Simulation summary

With r²SCAN+rVV10, we obtain for K2Cr2TiTe6 (space group C2/m) a magnitude of e²qQ/h at the Cr site of 0.977 MHz, a position of the highest-frequency peak in the chromium NQR spectrum of 0.514 MHz, an electric field gradient Vzz at Ti of 0.25 ×10²¹ V/m², an EFG asymmetry (Ti) of 0.76, a magnitude of e²qQ/h at the Ti site of 1.50 MHz and a position of the highest-frequency peak in the titanium NQR spectrum of 0.301 MHz.